compound	symmetry	method	result
rhombohedral Al2Ga3P2Sb3	R3m	PET-OMAD-S (machine-learned potential)	V/N 25.0 Å^3/atom
orthorhombic Cs2P2S5O	Imm2	PBEsol	calculated band gap 2.38 eV